Calculated properties

formula; symmetry; system; method; density of states within about 0.4 eV of the Fermi level [states/eV per atom]
Al4Mo; Cm, monoclinic; Pt_Al (site 4 of 7), 1 in 24; DFT (r2SCAN); 0.383